PBEsol ΔSCF on r2SCAN+rVV10 geometries predicts that a surface W atom (bonded to 10 W, and to O and C of the adsorbate; 0.1 Å above the adsorbate-free surface's top heavy atom; one of 4 alike) beside reacted W(CO)6 (split into C5O5W (on W) and CO (on W)) on clean W(110) surface (surface coverage 0.88 nm⁻²) (remark: its lab check passed, but had no case like this; other products may be lower) has a W 4f7/2 core-level binding energy (CLBE, Fermi-level reference, aligned to one measured peak) of 31.36 eV and a W 4f7/2 core-level shift with respect to the substrate line of -0.03 eV.